A15 Nb3Te / linear response in PBEsol / total EPC strength: 0.57